| formula | case | method | remark | result |
|---|---|---|---|---|
| gas-phase reaction SiCl3(CH2CH2CH3) + HOSiH2OSiH2OH → SiCl2(CH2CH2CH3)(OSiH2OSiH2OH) + HCl | path: proton relay through the neighboring OH; second reactant: a molecular model of a pair of neighbouring silanols; surface modeled: silica | ωB97X-D3(BJ) | - | Δ‡S at 298 K and 1 bar (singlet PES, referenced to separated reactants) -226.5 J/(mol K); zero-point energy correction to the activation enthalpy from separated reactants (singlet pathway) -1.2 kJ/mol |
| bare W(110) | reaction Si2Cl6 → Si2Cl3* + Cl* + Cl* + Cl* (in which further bonds part too), 1.13 nm² cell | RPBE//r2SCAN+rVV10 | not checked against measurements; other bonds change too | reaction energy before product desorption, relative to the separated reactants, with the surface annealed -3.68 eV |